| Compound | Symmetry | Functional | Bulk modulus K [GPa] |
|---|---|---|---|
| K2HgSiSe4 | I-42m | PET-MAD-S 1.6 (machine-learned potential) | 23 |
| monoclinic Sb₃AsS₂Se₄ | Cm | rVV10 | 34 |
| cubic HfAuAgZn intermetallic | F4̄3m | DFT-PBEsol | 145 |
| orthorhombic barium calcium cadmium arsenide BaCaCdAs₂ | Cmc2₁ | PET-MAD-S 1.6 (machine-learned potential) | 43 |